Relaxed structures from a DFT study of the gas-phase abstraction WH2Cp2 + O → WHCp2 + OH

They can include metastable forms and fragments. Learned potentials proposed many of the starting structures.

The products' complex (10 C, 12 H, 1 O and 1 W atoms, triplet), relaxed in ωB97X-D3(BJ):
24
pbc="F F F"
W 0.084 0.63 0.185
C 1.44 0.622 -1.728
H 2.514 0.755 -1.597
C 0.483 1.668 -1.847
H 0.693 2.736 -1.813
C -0.806 1.067 -1.942
H -1.753 1.595 -2.042
C -0.632 -0.347 -1.932
H -1.431 -1.085 -1.984
C 0.746 -0.623 -1.796
H 1.197 -1.612 -1.729
C -1.071 -1.869 0.794
H -1.667 -2.493 0.128
C 0.269 -2.05 1.111
H 0.922 -2.842 0.741
C 0.691 -0.939 1.923
H 1.681 -0.808 2.359
C -0.451 -0.139 2.221
H -0.518 0.661 2.957
C -1.514 -0.633 1.391
H -2.54 -0.267 1.403
H 1.208 2.345 1.68
H -1.039 1.868 0.547
O 1.494 1.761 0.97
